First-principles data

formula	space group	system	theory	result
LaNi2Ge2	I4/mmm	-	DFT-PBEsol	density of states within about 0.2 eV of the Fermi level 0.792 states/eV per atom
AuZn2	I4/mmm	+1.5% [110] uniaxial strain	DFT-PBE	density of states within about 0.2 eV of the Fermi level 0.264 states/eV per atom; mean Fermi velocity 11.97 10⁵ m/s